DFT results

When Sn₂TeSe₄S₂ (space group C2) is calculated with LDA, the average volume per atom is 24.3 Å^3/atom.

When BiInCdMg (space group Pmmm) is calculated with optB88-vdW, the density of states within about 0.4 eV of the Fermi energy is 0.407 states/eV per atom.

When ordered In₀.₅Ga₀.₅P₀.₂₅As₀.₇₅ (space group P3m1) is calculated with GGA-PBEsol (remark: without LO-TO splitting), the highest optical phonon frequency at Γ is 320 1/cm.

When Ir₂ZnTi (space group P4/mmm) is calculated with LDA, the theoretical electronic band gap is 0.00 eV.